Crystal	Symmetry	Case	Theory	Remark	Result
MgAl2O4 in the amorphous state	-	one Kr atom, guest in the most stable position of one cell, its centre 2.56 Å from the nearest atom of the empty glass, nearest guest–host pair Kr–O at 2.85 Å	PBE0-D3(BJ) on r2SCAN+rVV10 geometries	not checked against measurements; a learned potential made the glass	E_sol (vs. free gas, < 0 if bound) 0.92 eV
β-Si3N4(10-10) with 4.5 NH2 and 4.5 NH per nm²	-	O atom (in O2; bonded to O, and to Si of the surface; accepting an H bond from N) of reacted O3 (split into H2NO (with NH2 from the slab, with no bond to the surface) and O2 (on Si)), coverage 0.76 per nm²	r2SCAN on r2SCAN+rVV10 geometries	other products may be lower	atoms-in-molecules (AIM) charge on O in the ground state -0.80 e
In-Zn-O in the amorphous phase (In:Zn at. ratio 2:1)	-	O atom (bonded to 1 In and 2 Zn; 3.79 Å from the defect) at interstitial H (charge -1; as a hydroxyl; nearest metals Zn at 2.5 Å, Zn at 2.6 Å, In at 2.7 Å, In at 2.8 Å and In at 2.9 Å)	r2SCAN meta-GGA	not checked against measurements; a learned potential made the glass; metals trap two of the electrons, and in HSE06 such forms are almost never as stable as charge +1; includes a lasting rearrangement of the glass; without the cell's charged background, about 0.2 eV higher per unit of positive charge; with the core hole its sign may differ	O 1s binding energy shift in the initial-state approximation, relative to the O mean in the pristine film -0.31 eV; change in the atom's initial-state O 1s binding energy on introducing the defect 0.05 eV
SiC	P63mc	N on Si's site at the C core of the basal 30° Shockley partial, 4H polytype, Burgers vector 1/3⟨1-100⟩, line along ⟨11-20⟩, glide plane (0001), core structure: glide set, with its core atoms paired along the line, one defect per 12.3 Å of line	dielectric-dependent r2SCAN hybrid on r2SCAN geometries	the same calculation in r2SCAN missed its lab check in Si	segregation energy from the bulk (charge state +1) to the dislocation core (charge state 0), Fermi level at mid-gap, sign chosen so that positive means attraction 1.80 eV
an O vacancy near the interface of HfO2 on Ge(001)	-	3.4 Å into the amorphous HfO2 from interface 1, the upper (001) face of Ge against HfO2, at a site bonded to 3 Hf	HISS	one site in one model; shallow levels aren't counted; includes a wider rearrangement of the stack; the defect moves or rebonds away from this site; a lower structure may be missing	stable charge state at the Ge VBM 2 e; q(EF = EC), Ge 0.00 e
amorphous In-Ga oxide (In:Ga = 1:2)	-	Ga atom (neighbours O at 1.81, 1.95 and 1.96 Å; H at 1.54 Å; nearest metal Ga at 3.11 Å; 1.54 Å from the defect) at an O vacancy holding one H (charge -1; as H on metal; the missing O was bonded to 3 Ga; nearest metals Ga at 1.9 Å, Ga at 2.2 Å, Ga at 2.5 Å, Ga at 2.5 Å and Ga at 2.9 Å)	r2SCAN ΔSCF	not checked against measurements; a learned potential made the glass; metals trap two of the electrons, and in HSE06 such forms are almost never as stable as charge +1; includes a lasting rearrangement of the glass; without the cell's charged background, about 0.2 eV higher per unit of positive charge	Ga 2p core-level shift (CLS) from the mean Ga binding energy in the pristine film -0.21 eV
H/Si0.5Ge0.5(100)-(2×1) at a coverage of one H on each dimer atom	-	etch step (*Ge)(*Si)(*SiH)GeH + H2O(g) → (*Si)(*SiH)GeH(OH) + *GeH (H2O breaking the Ge-Ge back bond), Ge centre, starting bond lengths Ge–H 1.54 Å, Ge–Si 2.40 Å, Ge–Si 2.46 Å, Ge–Ge 2.44 Å, 2.44 Å bond cleaved, surface area per cell 1.22 nm²	r2SCAN+rVV10	this method missed its lab check on barriers; one random arrangement of the alloy	E(TS) − E(adsorbed reactants) 1.78 eV; ETS (relative to separated reactants) 1.52 eV; Ea,rev 0.68 eV; overall reaction barrier, taken as the greatest climb from any state to one after it 1.78 eV
bare Pt(111)	-	reaction BH3 → BH2* + H* (dissociative adsorption), 1.07 nm² cell	r2SCAN+rVV10	not checked against measurements; its electronic state is in doubt	precursor-state adsorption energy before reaction (negative = bound) -2.63 eV
polar orthorhombic (Pca21) Hf0.75Zr0.25O2 with Al on 6.25% of the cation sites and compensating vacancies on 1.56% of the O sites	-	zero pressure, single Hf23Zr7Al2O63 SQS realization, uniform (no nucleation or domain walls) switching through the tetragonal phase	DFT-LDA	not checked against measurements; the tetragonal structure is distorted	switching barrier Eb 54.7 meV per formula unit; relative energy of the reversed state (initial state = 0, dopants not redistributed) 36.9 meV per formula unit; ½ΔP on switching, c-axis component 47.9 μC cm⁻²
diamond (C)	-	O_C center, net charge: +1, unpaired electrons: 1	HSE06 (partly with r2SCAN force constants) + T-matrix	not checked against measurements; leaves out scattering by the defect's spin or reorientation; from a small supercell, whose images affect the defect strongly	frequency of the lowest phonon-scattering resonance, sharp or broad, determined from scattering phase shifts 19 THz
bare Al(111)	-	surface Al atom (bonded to 8 Al, and to Mo of the adsorbate; 0.1 Å below the adsorbate-free surface's top heavy atom) beside reacted MoF6 (split into F4Mo (on Al) and 2 × F (on Al)), coverage 0.91 per nm²	RPBE ΔSCF on r2SCAN+rVV10 geometries	its lab check passed, but had no case like this; other products may be lower	BE(Al 2p3/2) relative to the Fermi edge with single-line experimental calibration 72.28 eV; Al 2p3/2 CLS relative to the substrate component -0.36 eV
uncovered (110) face of tungsten	-	N atom (in C8H24N4Ta; bonded to 2 C and Ta) of reacted Ta(NMe2)5 (split into C8H24N4Ta (on W) and C2H6N (on W)), θ = 0.88 nm⁻²	r2SCAN ΔSCF on r2SCAN+rVV10 geometries	not checked against measurements; other products may be lower; the hole is probably overscreened in this small cell; a charge-transfer final state, so the main line may lie higher	core-level N 1s binding-energy shift (relative to N bonded to 2 C and Ta in gaseous Ta(NMe2)5, a mean over 5 such atoms, after adding the adsorbate-free surface's work function) 0.08 eV; final-state (screening) part of the N 1s shift (relative to N bonded to 2 C and Ta in gaseous Ta(NMe2)5, a mean over 5 such atoms, after adding the adsorbate-free surface's work function) -1.62 eV
amorphous Ta2O5 between TiN(001) electrodes with 5.2 more O per nm²	-	interstitial H (2.4 Å into the amorphous Ta2O5 from the electrode's outer plane; nearest its centre are H at 0.0 Å, O at 1.0 Å and O at 2.3 Å) in a stack	PBEsol on r2SCAN geometries	atoms' shifts narrowly missed their lab check; one small model of the interface	initial-state contribution to the defect-induced O 1s binding-energy shift of an atom 1.0 Å from the defect's center 0.58 eV; initial-state contribution to the defect-induced O 1s binding-energy shift of an atom 2.3 Å from the defect's center 0.05 eV; initial-state contribution to the defect-induced O 1s binding-energy shift of an atom 2.5 Å from the defect's center 0.07 eV; initial-state contribution to the defect-induced Ti 2p binding-energy shift of an atom 2.6 Å from the defect's center 0.05 eV; initial-state contribution to the defect-induced Ta 4f binding-energy shift of an atom 2.6 Å from the defect's center 0.09 eV; initial-state contribution to the defect-induced N 1s binding-energy shift of an atom 2.9 Å from the defect's center 0.08 eV
the gas-phase dissociative ionization e⁻ + ZnMe(SMe) → ZnMe + SMe⁺ (rearranged) + 2 e⁻	-	-	ωB97M-V//ωB97X-D3(BJ)	not checked against measurements	0 K thermochemical threshold energy 11.25 eV
amorphous multicomponent oxide with In, Ga and Zn cations in a mole ratio of 1:4:1	-	O atom (bonded to 3 Ga and 1 Zn; 2.61 Å from the defect) at an O vacancy holding two H (charge +2; as one H on metal and a hydroxyl; the missing O was bonded to 1 In, 1 Ga and 2 Zn; nearest metals Zn at 1.9 Å, Zn at 2.0 Å, Ga at 2.2 Å, In at 2.4 Å and Ga at 3.5 Å)	HSE06 on r2SCAN geometries	such values missed their lab check; a learned potential made the glass; the structure isn't a minimum in HSE06	NQCC C_Q for ¹⁷O -4.01 MHz
atomic I adsorbed on Si-terminated CoSi2(111) precovered with 2.7 Me-amd per nm²	-	1.49 nm² cell, Me-amd: N,N'-dimethylacetamidinate	RPBE//rev-vdW-DF2	the same calculation in rev-vdW-DF2 missed its lab check on clean surfaces; the layer rearranges into a lower form than its reference; the layer has a lower arrangement that the search missed	binding energy to the surface (negative if bound) -1.90 eV
TiSi2	P6222	C40 structure, in tension along [0001], other stresses relaxed	RPBE	not checked against measurements; in r2SCAN an instability sets in before the peak	engineering strain corresponding to the ideal tensile strength 20 %
a free-standing (110) film of 6 cation layers cut from rutile (P42/mnm) TiO2	-	2×1 cell, bare, doped with 2 Nd for Ti and 1 O vacancy per 38 Å² cell, dopants in the second cation layer	one-shot HSE06 on r2SCAN+rVV10 orbitals and geometries	the same calculation in r2SCAN+rVV10 missed its lab check	neodymium segregation energy relative to the mid-slab position, negative values favorable 0.053 eV per Nd
Mn_4 on unpassivated Si(100) p(2×2) (buckled-dimer reconstruction)	-	lowest total energy among the structures sampled, no cluster-surface reaction	r2SCAN+rVV10	this method missed its lab check; the intact adatom is only metastable; its magnetic state differs between methods; the flat form isn't level	energy gain per atom on clustering of isolated adatoms (positive if clustering is favourable) 0.16 eV
In-Zn-O in the amorphous phase (In:Zn at. ratio 1:5)	-	O atom (neighbours Zn at 1.96 Å (which has 5 O), Zn at 1.99 Å (4 O), Zn at 2.01 Å (4 O), In at 2.08 Å (4 O); 2.57 Å from the defect) at an O vacancy holding one H (charge -1; as H on metal; the missing O was bonded to 2 In and 1 Zn; nearest metals In at 1.7 Å, Zn at 1.8 Å, In at 2.6 Å, Zn at 2.8 Å and In at 3.0 Å)	r2SCAN meta-GGA	not checked against measurements; a learned potential made the glass; it may ionize in a larger cell; metals trap two of the electrons, and in HSE06 such forms are almost never as stable as charge +1; without the cell's charged background, about 0.2 eV higher per unit of positive charge; with the core hole its sign may differ	O 1s binding energy shift in the initial-state approximation, relative to the O mean in the pristine film -0.39 eV; change in the atom's initial-state O 1s binding energy on introducing the defect -0.46 eV
the gas-phase addition MoO2(acac)2 + HI → MoO(acac)2(OH)I	-	acac: acetylacetonate	ωB97X-D3(BJ)	-	entropy of the singlet transition state relative to the separated reactants at 298 K and 1 bar -161.8 J/(mol K); zero-point vibrational energy contribution to the enthalpy of activation from separated reactants along the singlet path 11.8 kJ mol⁻¹
GaN	-	Fe_Ga-S_N complex, Cs-symmetric defect, net charge 0	HSE06 at r2SCAN's lattice	-	average S–Ga bond length over 3 bonds to the defect S 2.234 Å
monoclinic Ga2O3	-	Be_Ga-Ti_Ga complex, charge-state-specific ground-state geometry	r2SCAN meta-GGA	its two charges lie on unlike sites or axes; one charge would lose its carrier to a band; not checked against measurements	ε(0/+) − Ev -0.13 eV; shift per unit pressure of the (+1/0) defect level measured from the valence band edge, ET − EV -3 meV/GPa; pressure coefficient of EC − ε(+1/0) 48 meV/GPa
gaseous AlMe2(CH2Ph)	-	name: (benzyl)dimethylaluminium	binary-encounter-Bethe (BEB) theory on G0W0 levels//ωB97X-D3(BJ)	not checked against measurements	σ_ion (total, electron impact, 70 eV) 27.1 Å²; σ_ion (total, electron impact, 100 eV) 25.9 Å²; σ_ion (total, electron impact, 200 eV) 20.1 Å²; σ_ion (total, electron impact, 500 eV) 11.5 Å²; σ_ion (total, electron impact, 1000 eV) 6.94 Å²
monoclinic ZrO2	-	Ga_Zr-Ga_Zr complex, charge -1, spin 1/2, about C1 symmetry, nucleus: O with 1 Ga at 1.91 Å and 2 Zr at 2.17 to 2.22 Å, 2.5 Å from the atom with the most spin	PBEsol on HSE06 geometries	this charge is never the stable one	isotropic ¹⁷O hyperfine constant A_iso -20.4 MHz; A_dip(¹⁷O) (A∥ = A_iso + 2A_dip) -29.9 MHz; eQV_zz/h at the ¹⁷O nucleus -3.19 MHz; N↑ − N↓ in the atom's Voronoi cell 0.191 electrons
theta-Al2O3	-	Ga_Al-Mg_Al complex, charge 0, spin 1/2, on the Al site with 4 O at a mean 1.77 Å and the Al site with 6 O at a mean 1.93 Å, about C1 symmetry, nucleus: Mg with 6 O at 1.96 to 2.13 Å, part of the defect, 2.13 Å from the atom with the most spin	HSE06 hybrid DFT	HSE06, which gave the structure, may spread the hole too far	²⁵Mg quadrupolar coupling constant CQ 8.57 MHz; electric field gradient asymmetry parameter 0.37; N↑ − N↓ in the atom's Voronoi cell -0.004 electrons; l = 0 projected spin population in the atom's PAW sphere -0.001 electrons; p-projected spin magnetization within the atom's PAW sphere -0.001 electrons
InN model cluster InCl2(H2O)-NHIn(OH)2(H2O) at the second transition state of its indium–nitrogen bond scission by HF in aqueous medium	-	3 further explicit waters, etchant at 1 mol/L, a path on which the metal first binds the new group; at this point: In-N breaks and H transfer	B3LYP-D4/C-PCM	-	d(In–N) for the bond to the leaving group 2.886 Å; absolute value of the imaginary frequency 171 cm-1
AuAl2	Fm-3m, #225	P_i center, kick-out configuration with P on the Au site, in equilibrium with 1 bar PH3 and 1 bar H2, provided no compound precipitates	r2SCAN+rVV10 on rescaled r2SCAN geometries	not checked against measurements; the lowest interstitial has a host atom off its site, which may take a high barrier to reach; in the undisturbed crystal it would dissolve less, bind to vacancies more strongly and perhaps move faster	common logarithm of the equilibrium P-to-host atom ratio in solid solution at 100 °C -17.6; common logarithm of the equilibrium P-to-host atom ratio in solid solution at 400 °C -9.0; common logarithm of the equilibrium P-to-host atom ratio in solid solution at 800 °C -4.9
nickel adatom on hafnium (0001)	-	-	RPBE	the same calculation in r2SCAN+rVV10 missed its lab check on metal adatoms; the slab's magnetism may be an artefact	adsorption energy relative to the free atom (negative = bound) -4.577 eV
In-Zn-O in the amorphous phase (In:Zn at. ratio 5:1)	-	O atom (bonded to 2 In and 2 Zn; 2.52 Å from the defect) at an O vacancy with one H 3.4 Å away (charge -1; as H on metal; the missing O was bonded to 3 In and 1 Zn; the metals nearest to the vacant site are In at 1.7 Å, In at 2.0 Å, In at 2.4 Å, In at 2.5 Å and Zn at 3.7 Å)	HSE06 on r2SCAN geometries	such values missed their lab check; a learned potential made the glass; the structure isn't a minimum in HSE06; it may ionize in a larger cell; metals trap two of the electrons, and in HSE06 such forms are almost never as stable as charge +1	NQCC C_Q for ¹⁷O -4.30 MHz
amorphous Al2O3 capped with amorphous ZrO2	-	O atom (bonded to 3 Zr at 2.08 to 2.19 Å; 2.8 Å from the defect's centre; 4.0 Å into the amorphous ZrO2 from the interface) at an O vacancy (charge +2; 5.5 Å into the amorphous ZrO2 from the interface) in a stack	HSE06 ΔSCF	atoms' shifts narrowly missed their lab check; one small model of the interface; includes a wider rearrangement of the stack	O 1s CLS vs. the same atom with the defect absent 0.08 eV
the aqueous cleavage of the Si-O bond of SiF-O at a bridgehead of the cage Si(OSiH2O)3SiH (a cluster model of SiO2) by H3PO4	-	3 further explicit waters, etchant at 1 mol/L, associative path	LC-ωPBE-D3(BJ)/SMD//B3LYP-D4	this method missed its lab check; the change with temperature is unreliable	log10 of the Eyring rate constant per bond (s⁻¹) at 80 °C and 1 M etchant 2.4; log10 of the Eyring rate constant per bond (s⁻¹) at 160 °C and 1 M etchant 2.3